DFT results

Calculations on Ag3CuAl6 (space group P-3m1) with SevenNet-l3i5 (machine-learned potential) yield a lowest optical phonon at the zone centre (negative if imaginary) of 25.34 cm⁻¹.
With GGA-PBEsol, we obtain for the strontium yttrium scandium telluride SrYScTe₄ (space group P2/m, #10) (+0.8% isotropic strain within the (001) plane) a lowest optical phonon at the zone centre (negative if imaginary) of 45.16 cm⁻¹.
With PET-OMAD-S (machine-learned potential), we obtain for LaCu₂Zn₂ intermetallic (space group I4/mmm, #139) (+3% isotropic strain within the (110) plane) a lowest optical phonon at the zone centre (negative if imaginary) of 86.97 cm⁻¹.
With MACE-MPA-0 (machine-learned potential), we obtain for BaLuO₆I (space group P312, #149) a lowest optical phonon at the zone centre (negative if imaginary) of 75.71 cm⁻¹.
Calculations on Mg4IrCu (space group I422) (at 7.5 GPa) with vdW-DF-cx yield a lowest optical phonon at the zone centre (negative if imaginary) of 135.0 cm⁻¹.
With rVV10, we obtain for Ge3SeS5 (space group P3m1) a lowest optical phonon at the zone centre (negative if imaginary) of 22.77 cm⁻¹.
Calculations on SrZn2GaGe (space group I4mm) with GGA-PBEsol yield a lowest optical phonon at the zone centre (negative if imaginary) of 63.41 cm⁻¹, a resistivity from phonons at 300 K (in the basal plane) of 14.49 μΩ cm, a resistivity from phonons at 300 K (along c) of 28.56 μΩ cm, an electron-phonon coupling constant λ of 0.394 and an electrons' mean free path at 300 K of 11.57 nm.
Calculations on CsRbGeBr4 (space group I4mm) (+2% biaxial strain in the (110) plane) with GGA-PBEsol yield a lowest optical phonon at the zone centre (negative if imaginary) of 20.50 cm⁻¹.